Computed values

PBEsol predicts that TaFe (Cmmm) has a net magnetic moment μ of 0.00 μB per atom.
PBEsol predicts that ordered AlSb0.25P0.25As0.5 (Pm) (under biaxial strain of -2% in the (001) plane) (remark: without LO-TO splitting) has a highest-frequency Γ mode without LO–TO splitting of 411 cm⁻¹.